* bulk CdF2 (Fm-3m), etch reaction CdF2(s) + H(Me2amd)(g) → CdF(Me2amd)(g) + HF(g) (Me2amd = N,N'-dimethylacetamidinate): RPBE//r2SCAN+rVV10 (remark: only r2SCAN+rVV10 has a lab check's verdict) overall reaction energy per atom removed 1.55 eV